r2SCAN+rVV10 gives the (10-11) face of hexagonal HfAsH in P-6m2 a surface energy σ of 1.8 J/m2.

a calculation of effective masses (r2SCAN on HSE06's structure, without spin-orbit coupling) gives rhombohedral ordered CdSe0.25S0.75 in R3m an electron density-of-states effective mass of 0.14 m_0, a density of states effective mass of holes m_dh of 2.24 m_0, an average hole effective mass of 1.05 m_0, a minimum CB to CB+1 separation ΔE_min around the CBM of 1.41 eV, a lightest principal electron mass of 0.15 m_0 and a largest principal value of the conduction-band effective mass tensor of 0.15 m_0.

r2SCAN+U predicts that rhombohedral MgCoF6 in R-3 has a bulk modulus of 41 GPa.

r2SCAN meta-GGA gives orthorhombic LaInO3 in Pnma a largest longitudinal-mode acousto-optic figure of merit of 1.03 10⁻¹⁵ s³/kg, a highest value of the Brillouin figure n⁷p²/(ρv) of 11.3 10⁻⁹ m² s/kg, a pressure dependence of the mean index of refraction d⟨n⟩/dP of -1.56 10⁻³ per GPa and a stress-optical constant C_max of 4.49 per TPa.